## O loss from cyclo[C(CH2O)CHCHCHCH]* to the surface, giving cyclo[C(CH2)CHCHCHCH]* + O*, on Pt(111)
rev-vdW-DF2 results
remark: not checked against measurements
ΔE of reaction with adsorbates at infinite separation: -0.43 eV

## Cl transfer from adsorbed SiH2Cl2 to the surface, leaving adsorbed SiH2Cl, on Si-terminated C54-TiSi2(111) already bearing 4.4 CH3CH(CH3)O per square nanometer, cell cross-section 1.36 nm^2
optB88-vdW//rev-vdW-DF2 results
remark: not checked against measurements; the surface itself rearranges; the layer rearranges into a lower form than its reference; an adsorbed state may be short-lived; the layer rearranges into a higher form than its reference, and a lower one may exist; the layer has a lower arrangement that the search missed; the search may have missed a lower arrangement of the layer
ΔE of reaction with adsorbates at infinite separation: 0.67 eV